Formula & Space group & Functional & Result \\
\hline
RbCaNpBr6 & P-31c & r2SCAN+rVV10 & total magnetic moment per atom 0.44 μB per atom \\
Zn$_{2}$NiMn & I4/mmm, #139 & DFT-r2SCAN & mean Bader effective charge Q$_{B}$ of Mn 0.55 e; mean Bader effective charge Q$_{B}$ of Ni -0.43 e; mean Bader effective charge Q$_{B}$ of Zn -0.06 e \\
Co$_{4}$Zr$_{4}$Y$_{5}$ & I4/m, #87 & DFT-r2SCAN & d(log moment)/d(log volume) 1.74; modulus of hydrostatic compression 71.3 GPa \\
C$_{2}$H$_{14}$N$_{2}$Nd$_{2}$O$_{16}$S$_{4}$ & P2$_{1}$/c, #14 & r2SCAN+rVV10 & valence band DOS mass 11 mₑ; 300 K effective density of valence-band states N$_{V}$ 9e+20 cm^-3; E(VB) − E(VB−1) 0.00 eV \\